DFT results

Calculations on monoclinic Ta4RhPt7 (C2) with r²SCAN yield an E_f of -0.77 eV atom⁻¹.
Calculations on Nb2VC2 (C2/m) with r²SCAN yield an E_f of -0.61 eV atom⁻¹.
With r²SCAN, we obtain for trigonal BaAc2Al2TiO9 (P3m1) an E_f of -3.52 eV atom⁻¹.
With r²SCAN, we obtain for tetragonal AlHfTaO6 (P42nm) an E_f of -3.36 eV atom⁻¹.
With r²SCAN, we obtain for cubic perovskite AgNiF3 an E_f of -1.82 eV atom⁻¹.
With r²SCAN, we obtain for rhombohedral Sc7Co8Sn7 (R3) an E_f of -0.37 eV atom⁻¹.
Calculations on ReGaSi (Fdd2) with r2SCAN+rVV10 yield an E_f of -0.21 eV atom⁻¹.
With r²SCAN, we obtain for Pb2RhTaO6 (Fm-3m) an E_f of -1.81 eV atom⁻¹.
Calculations on CuAu-ordered GaAlN2 (P-4m2) with HSE yield an E_f of -1.02 eV atom⁻¹.
Calculations on trigonal BaPb2O3 (P-3) with vdW-DF-cx yield an E_f of -1.66 eV atom⁻¹.
Calculations on YSc3O6 (Ia-3) with HSEsol yield an E_f of -3.80 eV atom⁻¹.
Calculations on tetragonal Ti4TaC3N2 (I4/mmm) with r²SCAN yield an E_f of -1.34 eV atom⁻¹.
With r²SCAN, we obtain for orthorhombic ScP5O14 (Pnma) an E_f of -2.46 eV atom⁻¹.
Calculations on trigonal CsAl3Si2F18 (P-3m1) with r²SCAN yield an E_f of -3.60 eV atom⁻¹.
Calculations on tetragonal TaIr5Zn2 (I4/mmm) with GGA-PBEsol yield an E_f of -0.42 eV atom⁻¹.
Calculations on orthorhombic Al2Te2Se (Imm2) with r2SCAN+rVV10 yield an E_f of -0.67 eV atom⁻¹.